Calculated properties

We ran r2SCAN on tetragonal Ni2RuCu [P4/mmm] and found that its states at the Fermi level is 0.80 per eV per atom.
When Sr3Pt2Zn3 [Cmcm] is calculated with r2SCAN (remark: metallic, and in good metals electrons carry most of the heat), the bulk over shear modulus is 2.50, the longitudinal sound speed is 3.19 km/s, the transverse sound speed is 1.63 km/s, the mean sound speed is 1.83 km/s, the Debye temperature is 187 K and the minimum lattice thermal conductivity is 0.42 W/(m K).
We ran r2SCAN on orthorhombic LaNiAg2 [Cmcm] and found that its electrons per atom (filled shells, La 5d) is 2.4, its band centre from the Fermi level (filled shells, La 5d) is -2.33 eV, its electrons per atom (filled shells, La 4f) is 0.2, its band centre from the Fermi level (filled shells, La 4f) is -1.87 eV, its electrons per atom (filled shells, Ni 3d) is 9.0 and its band centre from the Fermi level (filled shells, Ni 3d) is -1.38 eV.
When monoclinic Zr2TiNi3PdAs4 [Pm] is calculated with r2SCAN, the resistivity times mean free path along worst axis is 126 ×10⁻¹⁶ Ω m².
We ran r2SCAN on triclinic TlAlSn2F8 [P-1] and found that its field gradient Vzz (Tl) is 10.2 ×10²¹ V/m², its field gradient's asymmetry (Tl) is 0.28, its field gradient Vzz (Al) is -0.85 ×10²¹ V/m², its field gradient's asymmetry (Al) is 0.72, its quadrupole coupling size (Al) is 3.01 MHz and its highest NQR line (Al) is 0.834 MHz.
We ran r2SCAN on rhombohedral Mg4Au3 [R-3m] and found that its states at Fermi level with spin-orbit coupling is 0.25 per eV per atom.
When rhombohedral CdHf(BO3)2 [R-3] is calculated with r2SCAN, the hole mass (in the ab plane) is 1.1 m_e and the hole mass (along c) is 2.2 m_e.
We ran r2SCAN on tetragonal Fe4Ni15Ru [P4/mmm] and found that its resistivity times mean free path along worst axis is 11.7 ×10⁻¹⁶ Ω m² and its spin polarisation of current is 67 %.